amorphous SiO2 with 4.1 OH per nm², reaction SiMe3(NHSiMe3) → hmds* + H* (by N-H scission, opening one of the surface's Si-O bonds; SiMe3(NHSiMe3) = hexamethyldisilazane), 1.45 nm² cell; r2SCAN+rVV10 (remark: this method missed its lab check on barriers; one patch of a glass that a learned potential made; the adsorbed and transition states count from slightly different forms of the surface; the slab has a lower form); activation energy from the adsorbed state: 1.23 eV
(2×1)-reconstructed Si(100) carrying one Cl on every dimer atom, etch step (*Si)SiCl3 + Cl(g) → *Si• + SiCl4(g) (Cl• breaking the last Si-Si back bond; once the site has reacted with 2 Cl2; Ge in place of one of the site's Si neighbours), 1.18 nm² supercell; rev-vdW-DF2//r2SCAN+rVV10 (remark: r2SCAN+rVV10 missed its lab check on barriers; a lower path may exist; includes the strain of a crowded layer; semilocal DFT tends to lower or remove radicals' barriers); activation barrier relative to the adsorbed state: 0.36 eV; energy barrier of the back reaction from the adsorbed products: 4.44 eV